Computed values

compound  symmetry  theory  remark  result
In0.4375Al0.5625As0.875P0.125/InP on InP(001)  -  HSE06+SOC  -  conduction band offset E$_{c}$(second layer) − E$_{c}$(first layer) -0.353 eV; valence band offset E$_{v}$(first layer) − E$_{v}$(second layer) 0.141 eV; theoretical bandgap of the first layer 1.60 eV; theoretical bandgap of the second layer 1.38 eV
Ca$_{3}$PN(100) (Pm$\bar{3}$m)/BaMg$_{2}$Sb$_{2}$(10$\bar{1}$1) (P$\bar{3}$m1) heterointerface  -  r²SCAN+rVV10 with HSE06 band edges  -  valence band offset E$_{v}$(film) − E$_{v}$(substrate) 0.314 eV; conduction band offset E$_{c}$(film) − E$_{c}$(substrate) 0.766 eV
AlAs(110) (F$\bar{4}$3m) with a Ba$_{2}$In$_{2}$O$_{5}$(100) (Ima2) overlayer  -  r²SCAN+rVV10  -  separation work 2.77 J/m2; minimum interfacial distance 1.72 angstrom; interface dipole barrier -0.650 eV
Fm-3m Al(100) on Fm-3m KCl(100)  -  r²SCAN+rVV10  -  minimum interfacial distance 3.29 angstrom; interface dipole barrier 0.761 eV
CaCrO$_{4}$(101) (I4$_{1}$/amd) with a Bi$_{2}$Se$_{3}$(0001) (R$\bar{3}$m) overlayer, fit 2  -  r²SCAN+rVV10  -  separation work 0.290 J/m2; minimum interfacial distance 3.01 angstrom; interface dipole barrier 0.0205 eV
I4mm BaSrTi2O6(100) [perovskite (110)] on Immm CsS(011)  -  r²SCAN+rVV10 with HSE06 band edges  -  valence band offset E$_{v}$(film) − E$_{v}$(substrate) -2.75 eV; conduction band offset E$_{c}$(film) − E$_{c}$(substrate) -2.15 eV
film of Ag(111) on YAlO$_{3}$(001)  -  r²SCAN+rVV10  this method failed a lab check: a work of adhesion's change between two substrates  ideal work of separation (W$_{sep}$) 0.870 J/m2; work of adhesion (limited to the metal's work of cohesion) 0.875 J/m2; wetting angle 107 deg
MoCoP2  P63/mmc  r²SCAN  -  magnetic moment per atom 0.00 Bohr magnetons per atom